Computed values

We ran r2SCAN on Ni4Be3Si (space group R-3m) and found that its magnetic moment is 0.00 Bohr magnetons per atom.
We ran r2SCAN on Hf5BN4 (space group I4/m) and found that its magnetic moment is 0.00 Bohr magnetons per atom.